Simulation summary

zinc-blende HgSe in No. 216, lithium at the mercury position, 25% Li
functional: DFT (r2SCAN)
cell parameter a: 6.052 Å
⟨d⟩ from the doped site to its 4 NNs: 2.528 Å
relative change in mean atomic volume: -6.657 %

galena (PbS), iridium at the lead position, 12.5% Ir
functional: r2SCAN+rVV10
cell parameter a: 5.831 Å
⟨d⟩ from the doped site to its 6 NNs: 2.539 Å
relative change in mean atomic volume: -5.689 %

Cu3SbS4 in Pmn21, Ru substituting for Sb, 1 in 4
functional: DFT (r2SCAN)
cell parameter a: 7.480 Å
b: 6.487 Å
lattice parameter c: 6.229 Å
⟨d⟩ from the doped site to its 4 NNs: 2.238 Å
relative change in mean atomic volume: -2.363 %

orthorhombic Au3In2Sb in No. 63
functional: DFT (r2SCAN)
cell parameter a: 13.04 Å
b: 7.476 Å
lattice parameter c: 5.605 Å
density: 11.46 g cm⁻³
avg. NN distance r_NN: 2.813 Å
shortest interatomic distance: 2.802 Å

orthorhombic V3Ir5 in No. 38, silver at the iridium position (site 2 of 3), 1 in 20
functional: DFT (r2SCAN)
cell parameter a: 4.337 Å
b: 5.435 Å
lattice parameter c: 9.366 Å
⟨d⟩ from the doped site to its 12 NNs: 2.748 Å
relative change in mean atomic volume: 0.567 %

trigonal InAl5N5As in No. 156, silicon at the nitrogen position (site 1 of 5), 1 in 15
functional: DFT (r2SCAN)
cell parameter a: 3.320 Å
lattice parameter c: 16.85 Å
⟨d⟩ from the doped site to its 4 NNs: 2.337 Å
relative change in mean atomic volume: 4.697 %

cubic MoIr7 in No. 225, cobalt at the iridium position (next to 12 Ir), 1 in 28
functional: DFT (PBEsol)
cell parameter a: 7.658 Å
⟨d⟩ from the doped site to its 12 NNs: 2.692 Å
relative change in mean atomic volume: -0.725 %

SrMgZn2 in R-3m
functional: DFT (PBEsol)
cell parameter a: 4.581 Å
lattice parameter c: 16.26 Å
density: 4.093 g cm⁻³
avg. NN distance r_NN: 2.817 Å
shortest interatomic distance: 2.689 Å

tetragonal K2FeGeTe4 in No. 121, gallium at the iron position, 1 in 4
functional: DFT (r2SCAN)
cell parameter a: 8.599 Å
lattice parameter c: 7.102 Å
⟨d⟩ from the doped site to its 4 NNs: 2.661 Å
relative change in mean atomic volume: -0.220 %

In7P4As2Sb in Imm2, Cd substituting for In (site 6 of 7), 1 in 14
functional: DFT (r2SCAN)
cell parameter a: 4.263 Å
b: 4.245 Å
lattice parameter c: 42.87 Å
⟨d⟩ from the doped site to its 4 NNs: 2.582 Å
relative change in mean atomic volume: -0.192 %

La2Rh3PtP4 in C222
functional: DFT (PBEsol)
cell parameter a: 5.911 Å
b: 5.926 Å
lattice parameter c: 9.537 Å

TaW3SSe7 in Pm
functional: r2SCAN+rVV10
cell parameter a: 5.761 Å
b: 3.325 Å
lattice parameter c: 12.95 Å